DFT results

r2SCAN meta-GGA run on NbFeSb half-Heusler(110), thickness t = 6.2 Å finished: workfunction = 4.14 eV
DFT-LDA run on HfO2 (space group P-3m1, No. 164), Se_O center, 1-in-18 replacement (remark: doubtful: it includes the strain energy of another functional's geometry) finished: ΔE_sub = 3.74 eV
DFT (PBEsol) run on MgS (space group P63mc, No. 186), Br_S center (site 4 of 4), 1-in-24 replacement finished: lattice parameter a = 4.021 angstrom, cell parameter along the c axis = 26.22 angstrom, average bond length at the dopant site (4 nearest neighbors) = 2.733 angstrom, atomic volume change ΔΩ/Ω_0 = 1.668 %
DFT (PBE) run on Hf4ZnSi(100) (space group I422, No. 97), thickness t = 13.2 Å finished: mean nearest-neighbour (NN) spacing = 2.725 angstrom, film thickness (nucleus to nucleus) = 11.53 angstrom, minimum nearest-neighbour distance = 2.631 angstrom